Computed values

Within DFT-PBEsol, Cr2Sr2O5 (Pmmm) (on the lattice of Sr2Ti2O5) is found to have a mean nearest-neighbour distance of 2.083 angstrom and an average first-shell bond length around the Cr site of 1.952 angstrom. Within DFT-r2SCAN, ZrIr2Co (P4/mmm) (-2.4% biaxial strain in the (100) plane) is found to have a theoretical band gap of 0.00 eV. Within rev-vdW-DF2, PtNbTaS6 (Cm) is found to have an E_form of -0.88 eV atom⁻¹. Cs2InH4F (P4/mmm) was studied in r²SCAN+D3(BJ), where its E_form equals -0.74 eV atom⁻¹.